Computed values

Formula  Case  Theory  Remark  Lower limit of log10 of the uptake rate on Ru(0001) over that on aminated cristobalite (150 °C)  Lower limit of log10 of the uptake rate on Ru(0001) over that on aminated cristobalite (250 °C)  Lower limit of log10 of the uptake rate on Ru(0001) over that on aminated cristobalite (350 °C)  Upper limit of log10 of the uptake rate on Ru(0001) over that on aminated cristobalite (150 °C)  Upper limit of log10 of the uptake rate on Ru(0001) over that on aminated cristobalite (250 °C)  Upper limit of log10 of the uptake rate on Ru(0001) over that on aminated cristobalite (350 °C)
bare Ru(0001) versus α-cristobalite SiO2(101) with 4.9 NH2 per nm²  initial uptake of tricarbonyl(trimethylenemethane)ruthenium with no inhibitor, partial pressure of the precursor: 10 Pa  transition-state theory on rev-vdW-DF2//r2SCAN+rVV10 (no better than guessing on published processes)  this method missed its lab check on sticking probabilities; first steps on ideal surfaces, not a film's selectivity; the limits are for a further step that takes 1 s or no time; the slab has a lower form; this approach missed its lab check on selectivity; uptake on Ru(0001) may be too high; uptake on aminated cristobalite may be too low  13.2  11.6  10.5  17.1  15.4  13.5